| formula | space group | theory | result |
|---|---|---|---|
| BaSi6ON8 | Imm2 | DFT-r2SCAN | G-modulus 110 GPa; elastic modulus (E) 273 GPa; lateral contraction ratio ν 0.25; D_calc 3.77 g cm⁻³; bulk modulus under hydrostatic loading 178 GPa; A^U 0.39 |
| YFeCo | Imma | DFT-r2SCAN | Y magnetic moment -0.40 Bohr magnetons; Fe magnetic moment 2.71 Bohr magnetons; Co magnetic moment 1.60 Bohr magnetons |